Compound; Symmetry; System; Theory; Remark; Result; expt.
Hg4SnS4Te; R3m, #160; -; revTPSS; -; density of states within about 0.2 eV of the Fermi level 0.240 states/eV per atom; -
tin(II) bromide (SnBr2); C2/m, #12; -; GW (G₀W₀@r2SCAN); -; theoretical band gap 2.89 eV; SnBr2 (Pnma): band gap 3.4 eV
Mg2In3GaO8; R-3m, #166; (11-20)-plane biaxial strain: -1.2%; MACE-MPA-0 (machine-learned potential); -; "energy relative to the unstrained cell 2.723 meV/atom; mean in-plane stress, positive in tension -2.920 GPa"; -
KRb2Nb3O9; P3m1, #156; -; PBEsol; -; formation energy -2.60 eV per atom; -
HfTiCu; P4/mmm, #123; -; PET-OMat-S (machine-learned potential); -; bulk modulus 116 GPa; -
NaEuS2; R-3m, #166; -; HSE06; -; volume 23.6 Å³ per atom; -
CaLaCd2; Fm-3m, #225; -; r2SCAN; -; "density 5.760 g/cm³; mean distance to the nearest neighbour 3.356 Å; lattice constant a 7.751 Å; mean distance from the Cd site to its 8 nearest neighbours 3.356 Å"; -
Pb2CdSn3S6; C2/m; -; ωB97X; doubtful; theoretical smallest direct gap 5.267 eV; -
LiZn2GaO4; I-42m, #121; -; r2SCAN; -; volume 11.3 Å³ per atom; -
K3La3S3Te2Se; Cm, #8; -; r2SCAN+SOC; -; formation energy -2.03 eV per atom; -
Cu2Hg2Sc2TeS5; P1; -; r2SCAN; -; volume 23.9 Å³ per atom; -
SrAg2PbCl6; R-3, #148; -; AM05; -; theoretical smallest direct gap 3.305 eV; -
WC-type molybdenum mononitride; P-6m2, #187; -; LDA (VWN); -; "density of states within about 0.2 eV of the Fermi level 0.547 states/eV per atom; mean Fermi velocity 6.259 10⁵ m/s"; -
D03 Mg3Y; Fm-3m, #225; -; vdW-DF; -; "density of states within about 0.2 eV of the Fermi level 0.472 states/eV per atom; mean Fermi velocity 6.218 10⁵ m/s"; -
Ga2S2Se; Cc, #9; -; HSE06; -; theoretical smallest direct gap 2.791 eV; -
ZrAl3-type Pd3In; I4/mmm; -1% uniaxial strain along [001]; r2SCAN; -; volume 16.0 Å³ per atom; -